Q: What does r²SCAN give for B2 ErZn (Pm-3m)?
A: The average on-site force constant of Er is 86 N/m and the average on-site force constant of Zn is 53 N/m.

Task: estimate the r²SCAN result for TiTa(PO₄)₃ (R3c, #161).
Answer: average on-site force constant of Ti 395 N/m, average on-site force constant of Ta 599 N/m, average on-site force constant of P 996 N/m and average on-site force constant of O 365 N/m

Task: estimate the r²SCAN result for PtAg3 (Pm-3m).
Answer: average on-site force constant of Pt 111 N/m and average on-site force constant of Ag 102 N/m

Q: What does r²SCAN give for ordered MgSe₀.₂S₀.₈ (I4/mmm, #139)?
A: The average on-site force constant of Mg is 76 N/m, the average on-site force constant of Se is 117 N/m and the average on-site force constant of S is 100 N/m.

Task: estimate the r²SCAN+rVV10 result for SnO (Pmn2₁, #31).
Answer: average on-site force constant of Sn 184 N/m and average on-site force constant of O 155 N/m

Q: What does r²SCAN+rVV10 give for Ba₂YInS₅ (Cmc2₁, #36)?
A: The average on-site force constant of Ba is 77 N/m, the average on-site force constant of Y is 136 N/m, the average on-site force constant of In is 156 N/m and the average on-site force constant of S is 99 N/m.

Task: estimate the r²SCAN result for YbMgNiH₄ (P2₁3, #198).
Answer: average on-site force constant of Yb 67 N/m, average on-site force constant of Mg 110 N/m, average on-site force constant of Ni 224 N/m and average on-site force constant of H 68 N/m

Task: estimate the r²SCAN result for Nb₆Zn₇ (R3̄m, #166).
Answer: average on-site force constant of Nb 165 N/m and average on-site force constant of Zn 133 N/m

Q: What does r²SCAN give for sulvanite Cu3VS4 (P-43m)?
A: The average on-site force constant of Cu is 96 N/m, the average on-site force constant of V is 374 N/m and the average on-site force constant of S is 172 N/m.

Q: What does r²SCAN give for Na₃Ca₂TaO₆ (Fddd, #70)?
A: The average on-site force constant of Na is 61 N/m, the average on-site force constant of Ca is 175 N/m, the average on-site force constant of Ta is 482 N/m and the average on-site force constant of O is 175 N/m.

Task: estimate the r²SCAN result for Li₄RuH₆ (R3̄c, #167).
Answer: average on-site force constant of Li 45 N/m, average on-site force constant of Ru 492 N/m and average on-site force constant of H 78 N/m

Q: What does r²SCAN give for BaAu2F8 (I422)?
A: The average on-site force constant of Ba is 97 N/m, the average on-site force constant of Au is 580 N/m and the average on-site force constant of F is 142 N/m.

Q: What does r²SCAN give for BaGa₂B₂O₇ (Cmcm, #63)?
A: The average on-site force constant of Ba is 100 N/m, the average on-site force constant of Ga is 374 N/m, the average on-site force constant of B is 634 N/m and the average on-site force constant of O is 337 N/m.

Task: estimate the r²SCAN result for NiAs-type NiBi.
Answer: average on-site force constant of Ni 79 N/m and average on-site force constant of Bi 108 N/m

Q: What does r²SCAN+U give for BaTiF₅ (C2/c, #15)?
A: The average on-site force constant of Ba is 117 N/m, the average on-site force constant of Ti is 351 N/m and the average on-site force constant of F is 97 N/m.

Task: estimate the r²SCAN result for Cu₂ZnSiTeSe₃ (Cm, #8).
Answer: average on-site force constant of Cu 68 N/m, average on-site force constant of Zn 82 N/m, average on-site force constant of Si 201 N/m, average on-site force constant of Te 149 N/m and average on-site force constant of Se 142 N/m

Q: What does r²SCAN give for monoclinic ScOF (P2₁/c, #14)?
A: The average on-site force constant of Sc is 274 N/m, the average on-site force constant of O is 224 N/m and the average on-site force constant of F is 106 N/m.

Task: estimate the r²SCAN result for Sr₄Ti₃IrO₁₂ (P4/m, #83).
Answer: average on-site force constant of Sr 96 N/m, average on-site force constant of Ti 301 N/m, average on-site force constant of Ir 638 N/m and average on-site force constant of O 186 N/m

Q: What does r²SCAN+rVV10 give for spinel CuCr₂Te₄?
A: The average on-site force constant of Cu is 88 N/m, the average on-site force constant of Cr is 136 N/m and the average on-site force constant of Te is 118 N/m.

Q: What does r²SCAN give for SrB6 (Pm-3m)?
A: The average on-site force constant of Sr is 81 N/m and the average on-site force constant of B is 357 N/m.

Task: estimate the r²SCAN+rVV10 result for CdSnAsP (I212121).
Answer: average on-site force constant of Cd 92 N/m, average on-site force constant of Sn 174 N/m, average on-site force constant of As 152 N/m and average on-site force constant of P 154 N/m

Task: estimate the r²SCAN+rVV10 result for AcBr₃ (P6₃/m, #176).
Answer: average on-site force constant of Ac 107 N/m and average on-site force constant of Br 59 N/m

Q: What does r²SCAN give for AgScCr₂O₈ (I4̄m2, #119)?
A: The average on-site force constant of Ag is 93 N/m, the average on-site force constant of Sc is 128 N/m, the average on-site force constant of Cr is 916 N/m and the average on-site force constant of O is 247 N/m.

Q: What does r²SCAN+U give for FeAsO4 (Imma)?
A: The average on-site force constant of Fe is 242 N/m, the average on-site force constant of As is 748 N/m and the average on-site force constant of O is 267 N/m.